1. YRu (space group Pm-3m): r²SCAN E_f -0.31 eV per atom
2. Co2PtCu2 (space group No. 166): r2SCAN-L (remark: doubtful: it includes the strain energy of another functional's geometry) E_f 0.11 eV per atom
3. Mn15Co (space group No. 65): r²SCAN (remark: doubtful) E_f 0.00 eV per atom
4. ScNbInC (space group No. 164): MACE-MPA-0 (machine-learned potential) E_f -0.53 eV per atom
5. CdSn3O4 (space group No. 99): N12 (remark: doubtful: it includes the strain energy of another functional's geometry) E_f -1.13 eV per atom
6. HfNb6C2N5 (space group No. 44): SOGGA (remark: doubtful: it includes the strain energy of another functional's geometry) E_f -1.16 eV per atom
7. KMg2BO3F2 (space group No. 155): SevenNet-l3i5 (machine-learned potential) E_f -2.79 eV per atom
8. Cs3NbO4 (space group No. 44): LAK E_f -2.46 eV per atom
9. Ni2CuSn (space group Pmmn): r²SCAN E_f -0.12 eV per atom
10. CaMgPF (space group No. 129): rev-vdW-DF2 E_f -2.09 eV per atom
11. BaMg2O3 (space group Immm): HSE06 E_f -2.72 eV per atom
12. Sn7Si5 (space group No. 6): PET-MAD-S 1.6 (machine-learned potential) E_f 0.15 eV per atom